Crystal; Space group; Theory; Remark; ΔE_mix vs. I4̄m2 LaSi₂TaO₈ and I4̄m2 LaGe₂TaO₈ [meV atom⁻¹]
LaSiGeTaO₈; I4̄m2; PBE; doubtful: it includes the strain energy of another functional's geometry; -5.961